## Co3Ag2 [P3m1], palladium replacing silver (site 3 of 4), 8.33% Pd-doped
GGA-PBEsol results
a-axis lattice constant: 2.640 Å
c lattice constant: 21.49 Å
average distance from the dopant site to its 12 nearest neighbors: 2.716 Å
ΔV/V (per-atom volumes): -0.598 %

## Fe8Al [I4/mmm]
r²SCAN results
a-axis lattice constant: 8.541 Å
c lattice constant: 2.931 Å

## HfRh6SiP3 [P-6], carbon replacing phosphorus, 16.7% C-doped
r²SCAN results
DOS within ~0.4 eV of E_F: 0.427 states/eV per atom

## IrAsTe(110) [P21/c], 13.1 Å thick film
PET-MAD-S 1.6 (machine-learned potential) results
surface formation energy: 1.43 J m-2